Simulation summary

Crystal, Space group, Method, Remark, Heat of formation [eV/atom]
In3S4, Cmmm, PET-MAD-S 1.6 (machine-learned potential), -, -0.72
Hf3Nb3Pt2, Pmm2, DFT (r2SCAN), -, -0.55
PbSn2Se2Te, Cmc21, BEEF-vdW, doubtful: it includes the strain energy of another functional's geometry, -0.39
MoCo5PtAl, Amm2, DFT (LDA), doubtful: it includes the strain energy of another functional's geometry, -0.17